Simulation summary

DFT-PBEsol predicts that MnCo2Sn (space group Fm-3m) (-1.5% uniaxial strain along [110]) has a net magnetic moment μ of 1.25 μB/atom. As measured, unstrained MnCo2Sn (Fm-3m) has a saturation moment per atom of 1.27 μB.
hybrid DFT (HSE06) gives SrVP2O8 (space group #12) a net magnetic moment μ of 0.08 μB/atom.
DFT-PBEsol gives CoZrF6 (space group #148) a net magnetic moment μ of 0.38 μB/atom.
DFT-PBEsol gives Pt8NiPd (space group #83) a net magnetic moment μ of 0.14 μB/atom.
DFT (r2SCAN) predicts that MgFe2O3 (space group #12) (remark: not the ground state) has a net magnetic moment μ of 0.00 μB/atom.
DFT (r2SCAN) gives Hf2TiSb (space group #123) a net magnetic moment μ of 0.37 μB/atom.
DFT-PBEsol gives RuAgO4 (space group #82) a net magnetic moment μ of 0.09 μB/atom.
DFT (r2SCAN) predicts that SrCr2F6 (space group #162) has a net magnetic moment μ of 0.89 μB/atom.